Computed values

Formula, Symmetry, Method, Result
GaRaLiF6, "P312, #149", r2SCAN, Ga 4s orbital occupancy per atom 0.4; centroid of the occupied Ga 4s PDOS (E_VBM = 0) -4.33 eV; Ga 4p orbital occupancy per atom 0.6; centroid of the occupied Ga 4p PDOS (E_VBM = 0) -2.59 eV; F 2p orbital occupancy per atom 5.7; centroid of the occupied F 2p PDOS (E_VBM = 0) -1.18 eV
La2PtAu3Ge4, P-4m2, r2SCAN, Au 5d orbital occupancy per atom 9.5; band center ε_5d − EF of occupied Au states -5.51 eV; Ge 4s orbital occupancy per atom 1.5; band center ε_4s − EF of occupied Ge states -8.80 eV; Ge 4p orbital occupancy per atom 2.9; band center ε_4p − EF of occupied Ge states -3.59 eV